DFT results

| crystal | symmetry | case | method | remark | result |
|---|---|---|---|---|---|
| MgInF6 | Fm-3m | - | MGGAC | - | near-Fermi-level density of states (DOS, window half-width ≈ 0.2 eV) 1.286 states/eV per atom |
| ordered Ga0.25Al0.75P0.25Sb0.75 | Pm | - | DFT (PBEsol) | - | V/N 26.7 Å3/atom |
| CaZnGe | P4/nmm | on the lattice of CaZnSn | r2SCAN meta-GGA | - | avg. NN distance rNN 2.892 Å; average distance from the Ge site to its 4 nearest neighbors 2.746 Å |
| MgHgSe2 | P-4m2 | +1.2% biaxial strain in the (001) plane | PET-OMat-S (machine-learned potential) | - | lowest zone-center optical phonon frequency (negative if imaginary) 40.49 cm⁻¹; directionally averaged lattice thermal conductivity κL at room temperature 1.741 W/m·K; lattice thermal conductivity perpendicular to the c axis at room temperature 2.023 W/m·K; c-axis phonon thermal conductivity κph at room temperature 1.176 W/m·K; isotopically pure lattice thermal conductivity κ_pure at room temperature, averaged over x, y and z 1.764 W/m·K |
| Ti2VPd3Ge3 (titanium vanadium palladium germanide) | Amm2 | - | HSE03 | not the ground state; doubtful | near-Fermi-level density of states (DOS, window half-width ≈ 0.2 eV) 0.601 states/eV per atom |
| ordered ZnGa0.5Al0.5 | C2/m | under an applied pressure of 4 GPa | HISS | - | lowest zone-center optical phonon frequency (negative if imaginary) 81.40 cm⁻¹ |
| Ba3As2 (barium arsenide) | P-3m1 | - | WC | - | formation energy -1.18 eV per atom |
| VPt | P4/mmm | - | SCAN | doubtful: it includes the strain energy of another functional's geometry | formation energy -0.80 eV per atom |